Computed values

| formula | space group | functional | 248 nm k value of the film | refractive index n of the film at 248 nm |
|---|---|---|---|---|
| Ti₃GeN | Cmcm, #63 | r2SCAN, with independent particles | 2.04 | 2.45 |
| Sr₂Au₅Zn₅ | Cmmm, #65 | r2SCAN, with independent particles | 1.62 | 1.36 |
| As₃Se₄ | C2/m, #12 | r2SCAN+rVV10, with independent particles | 2.26 | 0.62 |
| LaPd₂O₄ | I4₁/a, #88 | r2SCAN, with independent particles | 0.99 | 2.22 |
| BaMn₃O₆ | C2/m, #12 | r2SCAN, with independent particles | 0.93 | 2.00 |
| hexagonal close-packed Ni | - | r2SCAN, with independent particles | 1.53 | 1.33 |
| Ca₂MnTaO₆ | P2₁/m, #11 | r2SCAN with the gap of HSE06, with independent particles | 0.24 | 2.33 |
| Cr2SiO4 | Fddd | r2SCAN+U with the gap of HSE06, with independent particles | 0.10 | 2.22 |